Computed values

| formula | case | theory | remark | ⁶⁷Zn C_Q [MHz] |
|---|---|---|---|---|
| InGaZnO4 quenched into the amorphous state at 270 K ps⁻¹ | Zn atom (bonded to 4 O; 3.28 Å from the defect) at an O vacancy (charge +2; the missing O was bonded to 3 In and 1 Zn; nearest metals In at 1.8 Å, Zn at 2.2 Å, In at 2.4 Å, In at 2.6 Å and Zn at 3.3 Å) | HSE06 on r²SCAN geometries | such values missed their lab check; a learned potential made the glass; includes a lasting rearrangement of the glass | 16.4 |